{"formula": "ordered Ga0.5Al0.5Sb", "sg": "P-4m2", "case": "boron interstitial, alloy with an ordered atomic arrangement", "xc": "r²SCAN+rVV10", "Bader charge of the B atom in charge state -1 [e]": -0.61}